r²SCAN+rVV10 predicts that the etch step (*N)2Si(OH)2 + H2O(g) → (*N)Si(OH)3 + *NH (H2O breaking the Si-N back bond, with a neighbouring group of the surface as the proton's relay; once the site has reacted with 1 H2O) on a-Si3N4 surface model with 4.3 NH2 sites and 4.3 NH sites per nm² (fourfold-coordinated Si, initially 1.65/1.66 Å from its O neighbors and 1.74/1.74 Å from its N neighbors, 1.74 Å bond dissociates, 1.16 nm² simulation cell) (remark: its edge-sharing tetrahedra may be unusually reactive; one patch of a glass that a learned potential made; one site of one small amorphous model; the surface is metastable, as it has a lower form) has a final-state length of the newly formed Si–O bond of 1.63 Å, a shorter of the two new N-H bond lengths in the product of 1.01 Å and a length of the new N-H bond in the product, longer of two of 1.02 Å.